Calculated properties

[r²SCAN] hexagonal AlN (#186), phosphorus on the nitrogen site at the (10-10) inversion domain boundary (IDB*), net charge 0 e: Bader charge of P at the site nearest the fault plane = -2.39 e, nearest-neighbor distance of P on the site nearest the fault plane = 2.163 Å, Bader charge of P far from the fault = -2.37 e, nearest-neighbor distance of P far from the fault = 2.177 Å, V_rel (far from the fault) = 15.3 Å³
[r²SCAN] cubic TeZn (#216), P_Te at the (111) CTB, rotational twin, defect charge q = -1: Bader charge of P at the site nearest the fault plane = -0.88 e, nearest-neighbor distance of P on the site nearest the fault plane = 2.322 Å, Bader charge of P far from the fault = -0.88 e, nearest-neighbor distance of P far from the fault = 2.321 Å
[r²SCAN] cubic AlNi (#221), P interstitial defect (P_i), lowest-energy site, P coordinated by 4 Ni and 4 Al: QTAIM atomic charge q(P) = -1.55 e, P Bader volume = 16.5 Å³
[r²SCAN] amorphous Ta36Si14N50 with one Ta atom replaced by P, site average (remark: a learned potential made the glass): Bader effective charge of P, positive for electron loss = 1.61 e, Bader atomic volume of P = 9.9 Å³, magnetic moment of P = 0.0 Bohr magnetons, distance from P to its nearest neighbor = 1.67 Å
[r²SCAN] zinc-blende InP (F-43m), interstitial O, charge 0, atom: P with 1 O at 1.58 Å and 3 In at 2.53 to 2.55 Å, 1.6 Å from the defect: P Bader charge q (ground state) = 0.41 e, shift in the QTAIM atomic charge of P from its value in the defect-free crystal = 1.23 e
[r²SCAN] cubic AlIr (#221), V_Al–P complex, P coordinated by 8 Ir and 6 Al (remark: the real crystal is probably full of vacancies, unlike this ideal one): QTAIM atomic charge q(P) = 0.10 e, P Bader volume = 11.8 Å³